Computed values

[RPBE on rescaled r2SCAN geometries] Mo (Im-3m), pair of substitutional tungsten (replacing molybdenum) and interstitial oxygen atoms, 108-site cell, d_pair = 3.54 Å, 2 host neighbors in common, CN(O–Mo) = 6 (remark: not checked against measurements): binding energy Eb (positive values indicate an attractive interaction) = -0.017 eV
[r²SCAN] Ru (P6_3/mmc), interstitial-substitutional N-S pair (S on the Ru site), supercell: 96 sites, separation: 2.53 Å, shared host neighbors: none, Ru neighbors of N: 5 (remark: not checked against measurements; the interaction reaches far, so further shells and periodic images may matter): binding energy Eb (positive values indicate an attractive interaction) = 0.986 eV
[RPBE on rescaled r2SCAN geometries] NiSi (Pnma), Al–N complex, with Al substituting for Si and N sitting off-center in the Ni vacancy,, MnP structure, 96-atom host supercell, relaxed distance 4.27 Å, ideal site distance 4.09 Å, no common host neighbors, N with 3 Si and 1 Ni neighbors (remark: not checked against measurements; may include binding to the vacancy beside N; the interaction reaches far, so further shells and periodic images may matter): binding energy Eb (positive values indicate an attractive interaction) = 0.077 eV
[r²SCAN] Cu (Fm-3m), Co_Cu–P_Cu defect pair, supercell with 108 lattice sites (remark: this method missed its lab check on indium's pairs in Cu and Ag; a lower filling of the d orbitals may be missing): binding energy of the lowest-energy configuration found (positive = attractive) = 0.009 eV
[RPBE on rescaled r2SCAN geometries] Co (Fm-3m), interstitial C-C pair, supercell: 108 sites, separation: 2.68 Å, shared host neighbors: 2, Co neighbors of each C: 6 (remark: not checked against measurements): binding energy Eb (positive values indicate an attractive interaction) = -0.092 eV